Ba2Ca2Hg in I4/mmm
functional: r2SCAN
theoretical density: 4.13 g cm⁻³
cohesive energy Ec: 1.98 eV/atom
DOS at the Fermi level: 0.97 per eV per atom